formula, symmetry, functional, result
HfZrBiSb, P-3m1, r2SCAN+rVV10, n(Hf 5d) per atom summed over filled states 3.1; Hf 5d-band center vs. E_F (occupied states) -2.72 eV; n(Zr 4d) per atom summed over filled states 3.2; Zr 4d-band center vs. E_F (occupied states) -2.50 eV; n(Bi 6s) per atom summed over filled states 1.6; Bi 6s-band center vs. E_F (occupied states) -11.56 eV
Ca2Ir2ZnIn3, Cm, r²SCAN, n(Ir 5d) per atom summed over filled states 8.4; Ir 5d-band center vs. E_F (occupied states) -2.17 eV; n(Zn 3d) per atom summed over filled states 10; Zn 3d-band center vs. E_F (occupied states) -7.07 eV; n(In 5s) per atom summed over filled states 1.3; In 5s-band center vs. E_F (occupied states) -5.79 eV
C17H10F6N2NiOS2, "P-1, no. 2", r2SCAN+rVV10, n(F 2p) per atom summed over filled states 5.1; mean energy of the filled fluorine 2p states measured from the valence band edge -6.52 eV
As1 Ba2 P1 Pd6, "R-3m, no. 166", r²SCAN, n(As 4p) per atom summed over filled states 3.9; As 4p-band center vs. E_F (occupied states) -3.74 eV; n(P 3p) per atom summed over filled states 3.8; P 3p-band center vs. E_F (occupied states) -4.42 eV
FrHCl6, C2/m, r2SCAN+rVV10, n(H 1s) per atom summed over filled states 0.5; mean energy of the filled hydrogen 1s states measured from the valence band edge -4.98 eV; n(Cl 3p) per atom summed over filled states 5.2; mean energy of the filled chlorine 3p states measured from the valence band edge -1.89 eV
Hf1 Ni2 Sb2 Zn1, "I-42d, no. 122", r²SCAN, n(Hf 5d) per atom summed over filled states 3.2; Hf 5d-band center vs. E_F (occupied states) -3.17 eV; n(Ni 3d) per atom summed over filled states 8.9; Ni 3d-band center vs. E_F (occupied states) -2.70 eV; n(Zn 3d) per atom summed over filled states 10; Zn 3d-band center vs. E_F (occupied states) -7.86 eV
Ga8 Mg3 Pd3, "Immm, no. 71", r²SCAN, n(Pd 4d) per atom summed over filled states 9.4; Pd 4d-band center vs. E_F (occupied states) -3.71 eV; n(Ga 4s) per atom summed over filled states 1.1; Ga 4s-band center vs. E_F (occupied states) -6.76 eV; n(Ga 4p) per atom summed over filled states 2.4; Ga 4p-band center vs. E_F (occupied states) -3.65 eV
Cu1 Pd8 Y3, "R3m, no. 160", r²SCAN, n(Y 4d) per atom summed over filled states 1.9; Y 4d-band center vs. E_F (occupied states) -2.66 eV; n(Pd 4d) per atom summed over filled states 9.3; Pd 4d-band center vs. E_F (occupied states) -3.00 eV; n(Cu 3d) per atom summed over filled states 9.8; Cu 3d-band center vs. E_F (occupied states) -2.16 eV
Pt2 Ti1, "Cmcm, no. 63", r²SCAN, n(Ti 3d) per atom summed over filled states 2.8; Ti 3d-band center vs. E_F (occupied states) -2.35 eV; n(Pt 5d) per atom summed over filled states 9.0; Pt 5d-band center vs. E_F (occupied states) -3.40 eV
N7 Sr5 W2, "P-1, no. 2", r²SCAN, n(W 5d) per atom summed over filled states 3.7; mean energy of the filled tungsten 5d states measured from the valence band edge -4.18 eV; n(N 2p) per atom summed over filled states 4.4; mean energy of the filled nitrogen 2p states measured from the valence band edge -2.99 eV
Au4 In1 La2 Sn3, "P-4m2, no. 115", r²SCAN, n(Sn 5p) per atom summed over filled states 2.9; Sn 5p-band center vs. E_F (occupied states) -3.27 eV
SrAgAu, P-6m2, r²SCAN, n(Ag 4d) per atom summed over filled states 9.9; Ag 4d-band center vs. E_F (occupied states) -4.95 eV; n(Au 5d) per atom summed over filled states 9.9; Au 5d-band center vs. E_F (occupied states) -4.48 eV
Ge1 Nb1 Ru1, "P-62m, no. 189", r²SCAN, n(Ge 4p) per atom summed over filled states 2.9; Ge 4p-band center vs. E_F (occupied states) -4.10 eV
C13H16N4PtS4, P-1, r2SCAN+rVV10, n(C 2p) per atom summed over filled states 2.6; mean energy of the filled carbon 2p states measured from the valence band edge -6.44 eV; n(S 3p) per atom summed over filled states 4.2; mean energy of the filled sulfur 3p states measured from the valence band edge -3.96 eV
PtSnSe, Pca21, r²SCAN, n(Se 4p) per atom summed over filled states 4.4; mean energy of the filled selenium 4p states measured from the valence band edge -3.43 eV
Bi2O2(BO3), Cmc21, r²SCAN, n(O 2p) per atom summed over filled states 4.9; O 2p-band center vs. E_F (occupied states) -3.07 eV